DFT results

Task: estimate the a learned potential, harmonic, on a structure that the potential relaxed and DFT didn't result for Ba3YSb2O9 (Immm, No. 71).
Answer: lowest Γ-point optical phonon frequency from a machine-learned potential (negative if imaginary) -30 cm⁻¹, highest Γ-point phonon frequency without LO-TO splitting (machine-learning potential) 771 cm⁻¹, lowest phonon frequency at cell-doubling wavevectors from a machine-learning potential (negative if imaginary) -79 cm⁻¹, imaginary soft-mode frequency from an ML potential (most negative value, 0 if none) -79 cm⁻¹ and highest phonon wavenumber calculated with a machine-learning force field 773 cm⁻¹